First-principles data

NiAu2Sn4 in C2/m, #12 / SevenNet-0 (machine-learned potential) / ΔHf -0.21 eV per atom
Ag4ZnCdAl2Te8 in C2, #5 / DFT (LDA) (remark: doubtful: it includes the strain energy of another functional's geometry) / ΔHf -0.11 eV per atom
vysotskite (PdS) in P4_2/m, #84 / PET-MAD-S 1.6 (machine-learned potential) / ΔHf -0.49 eV per atom; vs experimental value: formation enthalpy = -75 kJ/mol, or -0.389 eV/atom
Ni6Co5Pt in Pm, #6 / DFT-HSE06 (remark: doubtful: it includes the strain energy of another functional's geometry) / ΔHf -0.12 eV per atom
Li2TlAsI6 in R-3 / DFT (LDA) (remark: doubtful: it includes the strain energy of another functional's geometry) / ΔHf -0.96 eV per atom
Y6MnAs2 in P-62m, #189 / DFT-HSE06 (remark: doubtful: it includes the strain energy of another functional's geometry) / ΔHf -0.76 eV per atom
YZr2Ga in Cmcm, #63 / DFT (LDA) (remark: doubtful: it includes the strain energy of another functional's geometry) / ΔHf -0.33 eV per atom
Ti5Ru4Rh in P4/mmm, #123 / r2SCAN+rVV10 / ΔHf -0.84 eV per atom
Ba2As in Fm-3m, #225 / DFT-HSE06 (remark: doubtful: it includes the strain energy of another functional's geometry) / ΔHf -1.02 eV per atom
TiPtO4 in I41md / r2SCAN+D3(BJ) / ΔHf -1.97 eV per atom
HfTeH2 in R3m, #160 / DFT (LDA) (remark: doubtful: it includes the strain energy of another functional's geometry) / ΔHf -0.68 eV per atom
NbW2MoS8 in Pm, #6 / HSE06+D3(BJ) (remark: doubtful: it includes the strain energy of another functional's geometry) / ΔHf -1.08 eV per atom